| Crystal | Space group | System | Theory | Remark | Result |
|---|---|---|---|---|---|
| cubic Sc2O3 | Ia-3 | As on O's site, in the growth that favours it most, with chemical potentials relative to the elements of 0 eV for As and -4.31 eV for O | r2SCAN with HSE06 band edges | an unsure finite-size correction; not checked against measurements | energy of formation for net charge +5 with the electron chemical potential at the VBM -7.58 eV; energy of formation for net charge +4 with the electron chemical potential at the VBM -6.01 eV |
| amorphous In-Ga-Zn oxide (In:Ga:Zn = 1:3:2) | - | Ga atom (bonded to 5 O at 1.84 to 2.09 Å), defect-free, quenched sample 7 | r2SCAN | such values missed their lab check; a learned potential made the glass; the sign means little, as η is near 1 | ⁷¹Ga quadrupole coupling constant (C_Q) 16.3 MHz; quadrupole asymmetry parameter η 0.91 |
| gaseous Cu(acac)(OH2)⁻ | - | doublet, in loosely held pieces, anion of: (acetylacetonato)(aqua)copper | ωB97X-D3(BJ) | - | E_ZPE 3.690 eV |
| a Si dangling bond (backed by three C) with added H near the interface of Al2O3 on 4H-SiC(0001) | - | 0.9 Å into the 4H-SiC from interface 1, the Si face, (0001), of 4H-SiC against Al2O3 | r2SCAN | one site in one model; shallow levels aren't counted; a lower structure may be missing | thermodynamically stable charge state over the entire 4H-SiC band gap 0.00 e |
| adsorbed layer of (CH3)3CN on Al-terminated Al3Ta(110) | - | surface cell area 1.86 nm² | rev-vdW-DF2 | the surface itself rearranges; at best metastable in rev-vdW-DF2; may be far too high, as forms that rebuild the surface were set aside | work function at an adsorbate density of 5.4 nm⁻² 3.27 eV |
| amorphous In-Ga-Zn oxide (In:Ga:Zn = 10:1:1) | - | O atom (bonded to 2 In and 1 Zn; 3.02 Å from the defect) at an O vacancy holding two H (charge 0; as two H on metals; the missing O was bonded to 3 In; nearest metals In at 1.7 Å, In at 2.3 Å, In at 2.3 Å, In at 3.1 Å and In at 3.6 Å) | r2SCAN | not checked against measurements; a learned potential made the glass; with the core hole its sign may differ | initial-state ΔBE(O 1s) vs. the O mean in the defect-free film -0.57 eV; defect-induced initial-state shift in the O 1s binding energy of the same atom -0.07 eV |
| Si0.5Ge0.5(100) surface with OH on the Si atom and H on the Ge atom of every dimer, on alternating sides of the dimer row | - | etch step (*Ge)(*GeH)(*Si)Si(OH) + H2O(g) → (*Ge)(*GeH)Si(OH)2 + *SiH (H2O breaking the Si-Si back bond), Si site with initial bond lengths Si–O 1.66 Å, Si–Si 2.36 Å, Si–Ge 2.40 and 2.47 Å, cleavage of the 2.36 Å bond, 1.22 nm² surface cell | r2SCAN+rVV10 | this method missed its lab check on barriers; one random arrangement of the alloy | energy barrier from the adsorbed reactants to the transition state 1.68 eV; saddle-point energy relative to the separated-reactant asymptote 0.99 eV; ΔE‡_rev 1.64 eV |
| alpha-gallia | - | substitutional Sb impurity at the Ga site, [defect] = 1×10²⁰ cm⁻³, q = +2, ignoring scattering from mobile carriers | PBEsol (partly with r2SCAN force constants) + T-matrix and Boltzmann transport | the same calculation in r2SCAN missed its lab check on dopants that give free carriers | mean phonon-defect scattering rate at 1.5 THz (mass perturbation only) 0.19 ns⁻¹; mean phonon-defect scattering rate at 2 THz (mass perturbation only) 0.79 ns⁻¹; mean phonon-defect scattering rate at 3 THz (mass perturbation only) 12 ns⁻¹; mean phonon-defect scattering rate at 4 THz (mass perturbation only) 31 ns⁻¹; mean phonon-defect scattering rate at 6 THz (mass perturbation only) 24 ns⁻¹; mean phonon-defect scattering rate at 8 THz (mass perturbation only) 21 ns⁻¹ |
| SiO2(101) surface (α-cristobalite) bearing 4.9 OH/nm² as single silanols | - | reaction O-SiHCl2* + H2O + H2O → O-SiHCl(OH)* + HCl + H2O (co-reactant's ligand exchange; following O-H* + SiHCl3 → O-SiHCl2* + HCl; the grafted Si is bonded to one O of the surface), 1.63 nm² surface cell | RPBE//r2SCAN+rVV10 | r2SCAN+rVV10 missed its lab check on barriers; a higher saddle may lie on the way | activation barrier from the adsorbed state 0.76 eV; ΔETS with reactants at infinite separation as reference 0.28 eV; reverse barrier height with respect to the products in their adsorbed state 0.81 eV; overall energy barrier including desorption (largest rise from any state to a later one) 0.76 eV |
| freestanding monolayer h-BN with Cu substituted at the N site | - | - | r2SCAN+rVV10 | a lower bound, as the guest's own compounds aren't counted; not checked against measurements | E^f(q = 0) at the B-rich limit, Cu chemical potential set by bulk fcc Cu 6.42 eV; E^f(q = 0) at the N-rich limit, Cu chemical potential set by bulk fcc Cu 9.11 eV |
| ZnMe2 adsorbed on bare wurtzite ZnO(10-10) | - | coverage 0.75 per nm², reacted: split into ZnCH3 (on O) and CH3 (on Zn), 1 Zn-C bond opened | HSE06-D3//r2SCAN+rVV10 | not checked against measurements; other products may be lower | energy of reactive adsorption from the gas phase, negative for exothermic adsorption -1.43 eV |
| the gas-phase protolysis SiH(CH3)3 + HI → SiI(CH3)3 + H2 | - | - | CCSD(T)//ωB97X-D3(BJ) | the same calculation in ωB97M-V missed its lab check on activation energies; its basis overbinds saddles with such heavy atoms, so the barrier is probably too low | activation enthalpy at 298 K relative to the separated reactants on the singlet surface 126.4 kJ mol⁻¹ |
| Si(111), with one H on each top Si atom | - | etch step (*Si)SiCl3 → *SiCl + SiCl2(g) (SiCl2 leaving), 1.15 nm² cell | transition-state theory on RPBE//r2SCAN+rVV10 | r2SCAN+rVV10 missed its lab check on barriers | log10 of the first-order rate constant k (s⁻¹) for crossing the barrier at 25 °C -15.5; log10 of the first-order rate constant k (s⁻¹) for crossing the barrier at 250 °C -3.2; log10 of the first-order rate constant k (s⁻¹) for crossing the barrier at 600 °C 3.4 |
| single gas-phase pair of neutral F and Mg atoms | - | pair energy minus the sum of the isolated-atom energies, lowest state found | scalar-relativistic LDA | not checked against measurements | two-body interaction energy at 1.5 Å separation -4.399 eV |
| aluminium | #225 | O at an interstitial site, lowest-energy site, O coordinated by 4 Al, O from H2O with H2 released | PBEsol on rescaled r2SCAN geometries | the same calculation in r2SCAN missed its lab check on heats of solution | solution energy E_sol excluding zero-point energy -0.83 eV; solution energy including r2SCAN zero-point energy -1.04 eV |
| reaction CH* → C* + H* on Si-terminated C54-TiSi2(111) | - | - | harmonic transition-state theory on RPBE//rev-vdW-DF2 | - | 200 °C forward rate constant, log10(k/s⁻¹) 1.4; 300 °C forward rate constant, log10(k/s⁻¹) 3.5; 400 °C forward rate constant, log10(k/s⁻¹) 5.0 |